Na4MgBi2 (R3m) / r2SCAN+rVV10 / formation energy: -0.5 eV per atom
MgTe3 (Im-3m) / r2SCAN+rVV10 / formation energy: -0.4 eV per atom
CsTl4Bi3 (R-3m) / DFT (r2SCAN) / formation energy: -0.1 eV per atom
rock-salt CsCl (Fm-3m) / r2SCAN+rVV10 / formation energy: -2.3 eV per atom [experiment: CsCl (B2, Pm-3m): formation enthalpy = -432.9 kJ/mol (298 K)]
LaWN3 (Pna21) / DFT (r2SCAN) / formation energy: -1.2 eV per atom
LiZrIr2 (P63/mmc) / DFT (r2SCAN) / formation energy: -0.5 eV per atom
AlSnF5 (C2/c) / DFT (r2SCAN) / formation energy: -3.2 eV per atom
LiPt2Cu2 (R-3m) / DFT (r2SCAN) / formation energy: -0.3 eV per atom